DFT results

At the DD-RSH-CAM level, a Cr interstitial (Crᵢ) in beta-Si₃N₄ shows a distance from the Cr atom to its nearest neighbour, N (charge +2) of 2.33 Å, a distance from the Cr atom to its nearest neighbour, N (charge +1) of 2.35 Å, a distance from the Cr atom to its nearest neighbour, N (charge -1) of 2.31 Å and a distance from the Cr atom to its nearest neighbour, N (charge -4) of 2.37 Å.
According to r2SCAN meta-GGA, a Cr interstitial (Crᵢ) in Al₇GaN₈ (No. 8) (an ordered alloy) (remark: this charge state isn't settled) has a distance from the Cr atom to its nearest neighbour, N (charge 0) of 1.96 Å.
At the r2SCAN meta-GGA level, a substitutional Cr impurity at the Al site (Cr(Al)) in wurtzite AlN (No. 186) shows a distance from the Cr atom to its nearest neighbour, N (charge +1) of 1.87 Å, a displacement of the Cr atom from the lattice site (charge +1) of 0.03 Å, a distance from the Cr atom to its nearest neighbour, N (charge 0) of 1.96 Å, a displacement of the Cr atom from the lattice site (charge 0) of 0.07 Å, a distance from the Cr atom to its nearest neighbour, N (charge -1) of 2.02 Å and a displacement of the Cr atom from the lattice site (charge -1) of 0.02 Å.
At the HSE06 hybrid DFT level, interstitial Cr in wurtzite GaN (P63mc) shows a distance from the Cr atom to its nearest neighbour, N (charge +3) of 2.00 Å, a distance from the Cr atom to its nearest neighbour, N (charge +2) of 2.02 Å, a distance from the Cr atom to its nearest neighbour, N (charge +1) of 2.03 Å and a distance from the Cr atom to its nearest neighbour, N (charge 0) of 1.96 Å.
According to DD-RSH-CAM, a Cr interstitial (Crᵢ) in anosovite-type Ta₃N₅ (remark: this charge state isn't settled) has a distance from the Cr atom to its nearest neighbour, N (charge +3) of 2.05 Å and a distance from the Cr atom to its nearest neighbour, N (charge +2) of 2.17 Å.